Relaxed structures from a DFT study of N on As's site at the Ga core of the 90° Shockley partial in GaAs (F-43m)

They can include metastable forms and reference structures, such as a clean host or a free molecule. Learned potentials proposed many of the starting structures, and made any amorphous part.

The defect in the dipole's cell (As287Ga288N, charge +2), relaxed in r2SCAN:
576
Lattice="19.6274 -19.6999 0.0151 21.968 19.6999 -0.0305 0 0 16.0337" pbc="T T T"
As 10.982 -10.254 0.016
As 17.973 -10.249 0.008
Ga 20.293 -9.436 0.005
As 20.325 -6.978 0.012
As 27.203 -6.996 0.006
Ga 22.644 -6.16 0.009
Ga 29.505 -6.202 0.022
Ga 15.7 -6.14 0.01
As 15.817 -3.681 0.014
As 22.761 -3.699 0.01
As 29.562 -3.745 0.015
Ga 18.181 -2.87 0.016
Ga 25.08 -2.866 0
As 18.493 -0.423 0.035
Ga 20.829 0.416 0.005
As 35.456 2.827 0
As 21.129 2.865 0.008
Ga 23.465 3.703 0.001
Ga 37.768 3.711 -0.018
Ga 16.621 3.751 -0.001
As 30.604 6.103 0.028
As 16.704 6.184 0.011
As 23.579 6.158 0.001
Ga 19.002 6.988 0.002
Ga 25.91 6.971 0.001
Ga 32.942 6.954 -0.004
As 12.136 9.425 -0.008
As 19.02 9.434 0.004
As 25.946 9.433 -0.005
Ga 14.434 10.214 0.03
Ga 21.318 10.259 -0.008
Ga 28.272 10.254 0.003
As 21.277 12.715 -0.014
As 28.244 12.723 -0.019
Ga 16.69 13.467 -0.009
Ga 23.579 13.535 -0.022
Ga 18.85 16.799 -0.026
Ga 30.59 3.616 0.085
As 14.406 12.65 0.071
Ga 31.873 -3.016 0.216
Ga 13.892 0.614 0.271
As 32.431 -0.625 0.723
Ga 11.604 0.674 1.202
As 34.726 -0.615 1.737
As 12.206 -3.532 1.868
Ga 24.315 0.423 1.94
As 10.984 2.966 1.866
Ga 6.501 3.755 1.865
As 17.016 -16.813 1.996
Ga 19.327 -15.984 1.988
As 19.187 -13.535 2.002
As 26.062 -13.515 1.978
Ga 14.479 -12.745 2.013
Ga 21.491 -12.718 1.995
As 14.47 -10.262 2.009
As 21.45 -10.267 2.002
As 28.314 -10.261 2
Ga 23.758 -9.463 1.993
Ga 30.619 -9.5 2.007
Ga 9.815 -9.395 2.019
Ga 16.806 -9.435 2.016
As 30.607 -7.076 2.013
As 16.84 -6.966 2.025
As 23.778 -7.005 2.003
As 9.822 -6.897 1.996
Ga 19.179 -6.157 2.019
Ga 26.075 -6.179 2.005
Ga 12.165 -6.035 1.951
As 5 -3.698 2.005
As 19.3 -3.696 2.028
As 26.164 -3.722 2.003
Ga 35.107 -3.034 2.007
Ga 7.325 -2.88 2.018
Ga 21.641 -2.868 2.013
Ga 28.468 -2.935 2.015
Ga 14.657 -2.816 1.996
As 28.786 -0.477 1.95
As 6.902 -0.422 1.968
As 21.957 -0.418 1.999
Ga 4.529 0.427 1.981
Ga 39.279 0.433 1.96
As 4.253 2.877 1.971
As 17.687 2.872 2.013
As 24.627 2.87 1.994
Ga 34.167 3.574 2.008
Ga 20.004 3.695 2.011
Ga 27.005 3.666 2
Ga 13.228 3.853 1.968
As 20.12 6.149 2.008
As 27.086 6.136 2
As 34.107 6.075 1.992
As 13.275 6.261 2.004
Ga 29.435 6.939 2.037
Ga 8.717 7.011 1.953
Ga 15.583 6.998 2.016
Ga 22.431 6.98 2.005
As 15.585 9.429 2.03
As 22.466 9.438 2
As 29.461 9.428 2.008
Ga 17.877 10.245 2.01
Ga 24.781 10.258 1.997
As 17.835 12.691 2.007
As 24.75 12.719 1.987
Ga 20.12 13.525 1.993
Ga 27.065 13.54 1.987
As 20.009 15.979 1.978
Ga 22.288 16.817 1.968
As 21.97 19.276 1.965
Ga 32.893 -6.298 2.118
As 15.129 -0.396 2.108
Ga 17.448 0.42 2.067
As 31.715 2.771 2.138
As 32.855 -3.868 2.242
Ga 31.032 0.396 2.453
As 11.492 -0.312 3.66
Ga 11.122 -2.758 3.936
As 38.083 -0.427 3.905
Ga 27.639 0.402 3.905
Ga 35.697 0.418 3.874
Ga 9.924 3.768 3.903
As 20.466 -16.823 4.007
Ga 22.749 -15.983 4.005
As 15.691 -13.542 4.01
As 22.63 -13.542 4.008
Ga 18.016 -12.722 4.009
Ga 24.918 -12.73 4.002
As 10.979 -10.259 4.02
As 17.981 -10.263 4.012
As 24.878 -10.288 4.008
Ga 27.167 -9.478 4.004
Ga 13.303 -9.39 4.001
Ga 20.302 -9.449 4.011
As 20.332 -6.992 4.014
As 27.161 -7.047 4.011
As 13.319 -6.896 3.98
Ga 29.468 -6.332 4.016
Ga 22.65 -6.179 4.011
Ga 15.678 -6.111 4.026
Ga 8.658 -6.05 4.011
As 29.459 -3.919 4.004
As 36.241 -3.766 4.03
As 22.761 -3.718 4.009
As 15.766 -3.641 4.04
As 8.673 -3.539 3.999
Ga 3.787 -2.892 4.005
Ga 18.153 -2.852 4.027
Ga 25.072 -2.881 4.003
As 3.453 -0.431 3.991
As 25.338 -0.427 3.979
Ga 1.128 0.424 3.983
Ga 20.851 0.418 4.032
Ga 7.553 0.654 3.991
As 28.147 2.826 4.026
As 14.257 2.894 3.975
As 21.133 2.868 4.014
As 35.441 2.862 3.991
As 7.605 3.035 3.975
Ga 16.575 3.691 4.018
Ga 23.473 3.698 4.002
Ga 37.788 3.702 3.972
As 16.676 6.144 4.021
As 9.854 6.204 3.956
As 23.588 6.159 4.004
Ga 32.942 6.944 4.004
Ga 12.142 7.023 4.008
Ga 18.981 6.962 4.012
Ga 25.921 6.978 4.002
As 12.128 9.447 4.015
As 19.012 9.414 4.01
As 25.963 9.448 3.998
Ga 14.442 10.198 4.042
Ga 21.31 10.248 4.005
Ga 28.294 10.282 4.005
As 21.273 12.705 3.998
As 28.292 12.768 3.989
Ga 16.691 13.484 4.019
Ga 23.573 13.527 3.991
As 23.458 15.984 3.977
Ga 18.856 16.821 3.975
As 18.49 -0.406 4.094
Ga 13.937 0.437 4.068
Ga 30.571 3.609 4.131
As 30.597 6.097 4.07
As 14.424 12.626 4.081
Ga 31.667 -3.042 4.246
As 31.148 -0.639 4.772
As 28.845 -0.624 5.764
Ga 10.879 0.654 5.769
As 34.777 -0.479 5.919
Ga 39.255 0.424 5.919
As 21.983 19.287 5.95
As 16.998 -16.819 6.016
Ga 19.319 -15.994 6.027
As 19.179 -13.542 6.021
As 26.067 -13.507 6.023
Ga 14.515 -12.701 6.013
Ga 21.485 -12.727 6.022
As 21.442 -10.275 6.022
As 28.318 -10.262 6.006
As 14.487 -10.232 6.002
Ga 23.75 -9.475 6.026
Ga 30.616 -9.477 6.037
Ga 9.814 -9.401 6.028
Ga 16.82 -9.426 6.013
As 30.606 -7.05 6.043
As 16.854 -6.965 6.012
As 23.764 -7.019 6.023
As 9.819 -6.904 6.026
Ga 19.189 -6.156 6.016
Ga 26.06 -6.206 6.016
Ga 12.168 -6.07 6.005
As 26.124 -3.761 6.016
As 5.01 -3.697 6.005
As 19.311 -3.7 6.015
As 12.217 -3.575 5.997
Ga 28.423 -3.029 5.99
Ga 7.335 -2.875 5.989
Ga 21.65 -2.874 6.012
Ga 35.08 -2.942 6.015
As 6.895 -0.411 6.033
As 21.97 -0.424 6.024
Ga 4.533 0.432 5.992
Ga 24.293 0.434 6.002
As 4.264 2.881 6.002
As 17.665 2.871 6.036
As 24.611 2.879 6.012
As 10.971 3.035 5.976
Ga 19.996 3.688 6.018
Ga 26.971 3.694 6.003
Ga 34.246 3.692 6.03
Ga 13.294 3.786 6.011
As 20.117 6.146 6.017
As 13.269 6.212 6.01
As 27.075 6.155 6.013
As 34.161 6.155 6.005
Ga 8.727 7.004 5.977
Ga 15.575 6.984 6.03
Ga 22.432 6.974 6.009
Ga 29.419 6.966 6.047
As 15.582 9.418 6.046
As 22.469 9.434 6.008
As 29.454 9.445 6.019
Ga 17.878 10.23 6.015
Ga 24.785 10.254 6.003
As 17.845 12.674 6.011
As 24.754 12.717 5.994
Ga 20.122 13.532 6
Ga 27.071 13.539 5.991
As 20.013 15.99 5.984
Ga 22.295 16.827 5.983
Ga 32.902 -6.288 6.096
Ga 14.627 -2.778 6.062
Ga 17.283 0.429 6.082
As 31.916 2.826 6.148
Ga 6.511 3.766 6.088
As 32.868 -3.855 6.173
As 14.858 -0.317 6.207
Ga 32.55 0.443 6.456
As 10.197 -0.448 7.8
Ga 10.847 -2.86 7.937
As 25.496 -0.423 7.943
Ga 27.891 0.417 7.899
Ga 35.93 0.392 7.873
As 20.508 -16.818 8.037
As 15.688 -13.53 8.021
As 22.646 -13.544 8.029
Ga 18.009 -12.708 8.024
As 10.982 -10.254 8.033
As 24.901 -10.285 8.036
As 17.973 -10.249 8.023
Ga 13.315 -9.419 8.012
Ga 20.293 -9.436 8.023
Ga 27.185 -9.438 8.009
As 20.325 -6.978 8.025
As 27.202 -6.993 8.02
As 13.351 -6.942 7.992
Ga 22.644 -6.16 8.021
Ga 29.505 -6.202 8.041
Ga 8.591 -6.122 8.037
Ga 15.701 -6.14 8.018
As 36.23 -3.792 8.002
As 15.822 -3.679 8.015
As 22.761 -3.699 8.021
As 29.561 -3.744 8.033
As 8.505 -3.65 8.045
Ga 3.826 -2.864 8.024
Ga 18.185 -2.868 8.022
Ga 25.079 -2.865 8.013
As 3.508 -0.406 8.037
As 18.5 -0.421 8.025
As 38.227 -0.437 7.95
Ga 1.142 0.424 8
Ga 20.833 0.418 8.005
As 35.456 2.829 8.013
As 21.131 2.866 8.02
As 28.184 2.855 7.983
Ga 23.466 3.705 8.014
Ga 37.769 3.713 7.995
Ga 9.874 3.818 8.017
As 30.603 6.103 8.045
As 9.847 6.238 7.991
As 16.708 6.194 8.038
As 23.58 6.16 8.017
Ga 12.145 7.005 8.017
Ga 19.007 6.995 8.025
Ga 25.911 6.973 8.019
Ga 32.941 6.955 8.011
As 12.138 9.428 8.015
As 19.025 9.441 8.025
As 25.948 9.436 8.013
Ga 21.324 10.267 8.013
Ga 28.273 10.255 8.024
As 21.287 12.723 8.005
As 28.247 12.725 8.006
Ga 16.691 13.468 8.008
Ga 23.59 13.546 8
As 23.488 16.004 7.986
Ga 18.851 16.799 7.99
Ga 22.815 -15.989 8.067
Ga 24.941 -12.743 8.056
Ga 7.929 0.494 8.062
As 7.641 2.929 8.121
As 14.326 3.02 8.068
Ga 30.589 3.617 8.099
Ga 16.623 3.763 8.05
Ga 14.436 10.215 8.051
As 14.407 12.651 8.09
Ga 31.872 -3.016 8.233
Ga 13.865 0.638 8.331
As 32.429 -0.625 8.739
Ga 11.643 0.638 9.424
As 34.724 -0.615 9.751
As 12.253 -3.579 9.898
As 16.999 -16.815 10.015
Ga 19.303 -15.983 10.019
As 19.181 -13.532 10.022
Ga 14.476 -12.744 10.027
Ga 21.485 -12.714 10.028
As 14.469 -10.261 10.024
As 21.445 -10.261 10.023
As 28.307 -10.236 10.014
Ga 30.618 -9.499 10.03
Ga 9.817 -9.397 10.042
Ga 16.803 -9.433 10.029
Ga 23.747 -9.441 10.021
As 30.607 -7.075 10.032
As 16.839 -6.963 10.036
As 23.771 -6.989 10.023
As 9.831 -6.901 10.029
Ga 19.178 -6.153 10.031
Ga 26.073 -6.173 10.02
Ga 12.182 -6.066 9.972
As 19.3 -3.693 10.038
As 26.162 -3.718 10.018
As 5.048 -3.642 10.038
Ga 35.106 -3.034 10.022
Ga 21.64 -2.864 10.023
Ga 28.467 -2.932 10.032
Ga 14.692 -2.81 10.007
As 28.783 -0.475 9.968
As 21.956 -0.415 10.005
Ga 24.316 0.424 9.953
Ga 39.283 0.432 9.963
As 10.886 2.93 10.012
As 17.711 2.871 10.039
As 24.631 2.87 10.008
Ga 34.162 3.574 10.02
Ga 20.019 3.7 10.03
Ga 27.007 3.667 10.015
As 27.088 6.137 10.017
As 34.106 6.074 10.007
As 13.261 6.241 10.037
As 20.131 6.155 10.027
Ga 8.693 7.046 9.986
Ga 15.572 6.988 10.043
Ga 22.44 6.99 10.023
As 22.478 9.449 10.018
As 29.463 9.429 10.027
Ga 17.871 10.241 10.03
Ga 24.793 10.277 10.015
As 17.833 12.688 10.024
As 24.773 12.743 10.007
Ga 20.119 13.524 10.01
Ga 27.091 13.584 10.012
As 20.009 15.978 9.993
Ga 22.288 16.816 9.984
As 21.978 19.274 9.96
As 26.09 -13.588 10.062
Ga 32.892 -6.297 10.136
Ga 7.362 -2.733 10.101
As 15.188 -0.395 10.105
Ga 4.646 0.438 10.057
Ga 17.485 0.416 10.066
As 4.359 2.887 10.08
Ga 13.152 3.83 10.054
Ga 29.436 6.939 10.055
As 15.578 9.42 10.051
As 7.045 -0.239 10.202
As 31.711 2.771 10.152
As 32.854 -3.868 10.259
Ga 6.683 3.649 10.347
Ga 31.03 0.397 10.469
As 11.724 -0.359 11.705
Ga 11.18 -2.755 11.945
As 38.081 -0.431 11.908
Ga 27.636 0.403 11.923
Ga 35.696 0.417 11.885
As 20.443 -16.827 12.022
Ga 22.725 -15.997 12.028
As 15.682 -13.54 12.027
As 22.634 -13.545 12.024
Ga 18.005 -12.716 12.024
Ga 24.925 -12.71 12.018
As 10.983 -10.265 12.039
As 17.974 -10.257 12.028
As 24.869 -10.272 12.025
Ga 27.157 -9.462 12.02
Ga 13.307 -9.395 12.023
Ga 20.293 -9.439 12.027
As 20.326 -6.983 12.031
As 27.157 -7.034 12.027
As 13.327 -6.905 12.008
Ga 29.467 -6.328 12.033
Ga 22.642 -6.162 12.028
Ga 15.683 -6.114 12.042
Ga 8.671 -6.013 12.035
As 29.458 -3.915 12.021
As 36.235 -3.772 12.045
As 22.755 -3.705 12.027
As 8.709 -3.495 12.036
Ga 3.775 -2.877 12.019
Ga 18.162 -2.853 12.044
Ga 25.07 -2.879 12.021
As 3.428 -0.43 11.987
As 25.333 -0.425 11.997
Ga 1.117 0.42 11.982
Ga 20.865 0.418 12.048
As 28.146 2.826 12.043
As 14.275 2.873 11.999
As 21.15 2.869 12.029
As 35.427 2.859 12.006
N 7.63 3.065 12.023
Ga 9.54 3.745 11.98
Ga 16.577 3.689 12.033
Ga 23.484 3.701 12.018
Ga 37.767 3.702 11.985
As 16.682 6.141 12.039
As 9.791 6.189 11.963
As 23.596 6.163 12.02
Ga 32.943 6.94 12.021
Ga 12.101 6.98 12.031
Ga 18.984 6.962 12.029
Ga 25.927 6.986 12.018
As 12.108 9.416 12.034
As 19.013 9.413 12.027
As 25.971 9.458 12.015
Ga 21.311 10.249 12.022
Ga 28.3 10.297 12.022
As 21.273 12.704 12.013
As 28.307 12.787 12.009
Ga 16.683 13.475 12.035
Ga 23.573 13.529 12.007
As 23.453 15.982 11.992
Ga 18.85 16.815 11.988
As 15.779 -3.646 12.057
As 18.512 -0.409 12.105
Ga 14.032 0.405 12.099
Ga 30.571 3.608 12.148
As 30.598 6.095 12.087
Ga 14.423 10.181 12.06
As 14.415 12.613 12.098
Ga 8.035 1.025 12.218
Ga 31.667 -3.04 12.262
As 31.149 -0.637 12.789
Ga 10.263 0.718 13.307
Ga 6.669 3.661 13.694
As 28.845 -0.622 13.782
As 34.782 -0.479 13.935
As 6.757 -0.307 13.944
Ga 39.24 0.419 13.926
As 4.339 2.883 13.947
As 10.884 3.012 13.897
As 21.961 19.279 13.947
As 16.971 -16.824 14.025
Ga 19.281 -15.993 14.025
As 26.084 -13.581 13.978
As 19.169 -13.539 14.031
Ga 14.513 -12.701 14.034
Ga 21.475 -12.721 14.021
As 21.435 -10.268 14.034
As 14.487 -10.231 14.026
As 28.309 -10.243 14.021
Ga 23.738 -9.451 14.031
Ga 9.817 -9.401 14.041
Ga 16.819 -9.423 14.033
As 16.853 -6.962 14.034
As 23.757 -7.002 14.037
As 9.828 -6.905 14.035
Ga 19.188 -6.153 14.037
Ga 26.059 -6.203 14.036
Ga 12.173 -6.059 14.028
As 26.124 -3.758 14.035
As 5.012 -3.676 14.009
As 19.309 -3.697 14.04
As 12.228 -3.568 14.027
Ga 28.423 -3.027 14.007
Ga 21.648 -2.87 14.036
Ga 35.081 -2.943 14.031
Ga 7.306 -2.746 13.968
Ga 4.457 0.423 14.01
Ga 24.291 0.435 14.024
As 17.688 2.864 14.039
As 24.613 2.879 14.032
Ga 20.011 3.687 14.031
Ga 26.973 3.695 14.021
Ga 13.2 3.756 13.976
As 20.123 6.146 14.032
As 13.259 6.187 14.018
As 27.076 6.156 14.03
As 34.16 6.153 14.024
Ga 8.699 7.031 13.971
Ga 15.561 6.973 14.039
Ga 22.436 6.976 14.024
As 22.472 9.436 14.023
As 29.457 9.446 14.033
Ga 17.871 10.223 14.029
Ga 24.788 10.26 14.019
As 17.839 12.667 14.026
As 24.759 12.723 14.008
Ga 20.116 13.526 14.014
Ga 27.074 13.559 14.004
As 20.002 15.984 13.999
Ga 22.282 16.82 13.992
Ga 30.611 -9.476 14.05
As 30.605 -7.05 14.058
Ga 32.9 -6.287 14.111
Ga 14.639 -2.791 14.083
As 21.966 -0.421 14.051
Ga 17.322 0.42 14.103
Ga 34.243 3.69 14.05
Ga 29.421 6.967 14.063
As 15.575 9.409 14.059
As 32.868 -3.855 14.189
As 14.927 -0.341 14.23
As 31.914 2.825 14.167
Ga 32.553 0.442 14.473
As 10.154 -0.37 15.589
Ga 10.806 -2.762 15.913
Ga 7.881 0.446 15.95
Ga 27.891 0.417 15.918
Ga 35.933 0.391 15.893
As 7.634 2.901 15.88
Ga 9.859 3.818 15.936
As 20.489 -16.819 16.006
Ga 22.796 -15.988 15.977
As 15.688 -13.531 16.04
As 22.639 -13.543 16.019
Ga 18.009 -12.709 16.038
Ga 24.935 -12.741 15.988
As 24.898 -10.284 16.016
Ga 13.313 -9.412 16.036
Ga 27.185 -9.443 16.03
As 13.348 -6.932 16.018
Ga 8.588 -6.114 16.027
As 36.229 -3.792 16.02
As 8.493 -3.644 15.996
Ga 3.8 -2.879 16.019
As 3.407 -0.429 16.028
As 25.496 -0.423 15.963
As 38.231 -0.436 15.972
Ga 1.078 0.419 16.013
As 28.184 2.855 16.003
As 14.326 3.001 16.015
As 9.839 6.238 15.974
Ga 12.139 7.001 16.015
As 23.467 15.991 15.997
